DFT results

When NH2NH adsorbed on Rh(111) precovered with 9.9 F per nm² (1.01 nm² cell) is calculated with rev-vdW-DF2, the nearest-neighbour N_ads–Rh_surf distance is 2.05 Å, the N-H bond length of the adsorbed species is 1.04 Å and the intra-adsorbate N–N bond length is 1.42 Å.